When polar orthorhombic (Pca21) HfO2 with Sc on 6.25% of the cation sites and compensating vacancies on 1.56% of the O sites ((001) film at 0% biaxial strain, one quasi-random Hf30Sc2O63 cell, uniform polarization reversal with oxygen crossing the cation planes, through Pbcm) is calculated with DFT (PBEsol) (remark: not checked against measurements), the energy barrier to polarisation reversal, ΔE<sub>b</sub> is 167.8 meV per formula unit, the ΔE between final and initial polarization states, E<sub>final</sub> − E<sub>initial</sub>, with dopants kept on their original sites is 1.8 meV per formula unit and the spontaneous polarization P<sub>s</sub> (half the switched charge along c) is 67.2 μC/cm2.

When Ca substituting for Sn in rutile SnO<sub>2</sub> (P4<sub>2</sub>/mnm, tetragonal) (charge +1, spin 3/2, about Cs symmetry, nucleus: Ca with 6 O at 2.16 to 2.36 Å, part of the defect, 2.29 Å from the atom with the most spin) is calculated with hybrid DFT (HSE06) (remark: the ground state is unsure; the isotropic part lacks core polarization), the ⁴³Ca hyperfine tensor eigenvalue of smallest absolute value is 2.76 MHz, the intermediate-magnitude principal value of the ⁴³Ca hyperfine tensor is 2.95 MHz and the principal ⁴³Ca hyperfine coupling largest in magnitude is 3.11 MHz.

We ran harmonic transition-state theory on rev-vdW-DF2 on the reaction Al(N(CH3)2)* → Al* + N(CH3)2* on Al/Rh-terminated RhAl(110) precovered with 5.9 P per nm² (simulation cell of 1.01 nm² in the surface plane) (remark: this method missed its lab check on clean surfaces' barriers; the surface itself rearranges; the barrier may be too high, as the path starts above the reactants' lowest state) and found that its log10 k<sub>f</sub>(200 °C) in s⁻¹ is -0.9, its log10 k<sub>f</sub>(300 °C) in s⁻¹ is 1.6, its log10 k<sub>f</sub>(400 °C) in s⁻¹ is 3.4 and its common logarithm of the rate constant of the back reaction in s⁻¹ per site, at 300 °C and unit coverages is 10.1.

We ran r²SCAN+rVV10 on a freestanding WS<sub>2</sub> monolayer with adsorbed N<sub>2</sub> (molecular adsorbate, areal density 0.72 nm⁻²) and found that its Bader charge on the adsorbate (net, positive for electron loss) is -0.01 e and its VL shift upon adsorption is -0.01 eV.

We ran G0W0@ωB97X-D3(BJ)//ωB97X-D3(BJ) on gaseous GeHEt (name: ethylhydridogermanium) and found that its electron binding energy of occupied level 7, numbered downward from the highest with degenerate levels taken together is 16.4 eV.

When an ordered substitutional alloy with Ag occupying 1/16 of the W sites in W (Im-3m, cubic) (charge-neutral W<sub>15</sub>Ag cell with Pm-3m symmetry) is calculated with DFT (PBEsol), the average lattice parameter a referred to the host unit cell is 3.158 angstrom.

When the reaction CH3CH2I* → CH2CH2I* + H* on Ir(111) precovered with 7.8 CO per nm² (1.03 nm² cell) is calculated with harmonic transition-state theory on rev-vdW-DF2 (remark: this method missed its lab check on clean surfaces' barriers; the layer rearranges into a higher form than its reference, and a lower one may exist; the barrier may be too high, as the path starts above the reactants' lowest state), the log10 k<sub>f</sub>(200 °C) in s⁻¹ is -4.8, the log10 k<sub>f</sub>(300 °C) in s⁻¹ is -1.9, the log10 k<sub>f</sub>(400 °C) in s⁻¹ is 0.1 and the common logarithm of the rate constant of the back reaction in s⁻¹ per site, at 300 °C and unit coverages is 4.1.

When niobium nitride (NbN) (Fm-3m, cubic) (uniaxial tension along [100] superimposed on a constant hydrostatic tensile stress of 2 GPa, other stress components relaxed, stress and strain relative to the hydrostatic state) is calculated with DFT (r2SCAN) (remark: in r2SCAN the structure is unstable, or nearly so, even before it's strained), the volumetric strain at a tensile strain of 15% is 9.4 %.

When one Ni interstitial in porous carbon-doped oxide (SiCOH) with a methyl-to-Si ratio of 2/3 (charge state +1, E<sub>F</sub> at midgap, averaged over the lowest-energy site of each cell) is calculated with r²SCAN+rVV10 on r²SCAN geometries (remark: not checked against measurements; the glass is a bond-switching model), the dissolution energy relative to bulk Ni is 2.66 eV and the solution energy referenced to the isolated Ni atom is -2.19 eV.

When Si<sub>3</sub>H<sub>8</sub> on Si-terminated TaSi<sub>2</sub>(10-12) with 15.7 F atoms per nm² preadsorbed (simulation cell of 1.53 nm² in the surface plane) is calculated with r²SCAN+rVV10//rev-vdW-DF2 (remark: the same calculation in rev-vdW-DF2 missed its lab check on clean surfaces; the surface itself rearranges; the layer rearranges into a lower form than its reference; an adsorbed state may be short-lived; it may split as it lands; the layer has a lower arrangement that the search missed; the search may have missed a lower arrangement of the layer; may include a further rebuilding of the surface; the clean surface was searched harder than the layer; it binds differently on the clean surface), the weakening of adsorption relative to the clean surface (positive if weaker) is 0.69 eV.

When the reaction O-BCl2* + H2O → O-BCl(OH)* + HCl (co-reactant's ligand exchange; following O-H* + BCl3 → O-BCl2* + HCl; the grafted B is bonded to one O of the surface) on hydroxylated α-Al<sub>2</sub>O<sub>3</sub>(0001) slab carrying 15.3 bridging OH groups per square nanometre (periodic cell with a 1.37 nm² cross section) is calculated with r²SCAN+rVV10, the highest occupied level of the slab relative to the vacuum level before the reaction is -6.19 eV, the lowest unoccupied orbital energy of the unreacted slab on the vacuum scale is -0.96 eV, the slab HOMO energy vs. vacuum after reaction (any gas-phase product removed) is -6.35 eV and the position of the reacted slab's lowest empty electronic state relative to E<sub>vac</sub> after release of any product gas is -1.06 eV.

When one Ne atom in ZrSiO<sub>4</sub> with an amorphous structure (at one cell's bottleneck, in a ring of 5 Zr and 5 O atoms, centred 1.6 Å from the nearest atom of the undisturbed glass, closest contact Ne to O 2.31 Å, at the transition state) is calculated with r²SCAN+rVV10 (remark: a learned potential made the glass; bonds of the glass change), the highest harmonic frequency from the guest-only partial Hessian is 310 cm⁻¹ and the 2nd highest guest harmonic frequency in the frozen-host approximation is 170 cm⁻¹.